According to GGA-PBEsol, tetragonal ScCoC (#131) (FM spin arrangement) has a calculated band gap of 0.00 eV.